DFT results

crystal, symmetry, system, functional, remark, result
molybdenum bismuth oxide (MoBiO4), "Pnc2, orthorhombic", "(010) surface plane, 5.4 Å slab", r2SCAN meta-GGA, -, electron affinity (EA) 4.29 eV
strontium chromium tantalum oxide (Sr2CrTaO6), "I4/m, tetragonal", "neutral O vacancy (6-fold site), 30-site supercell, all Δμ = 0 relative to the elemental phases", r2SCAN+rVV10, not the ground state; doubtful: it includes the strain energy of another functional's geometry, E_f 6.37 eV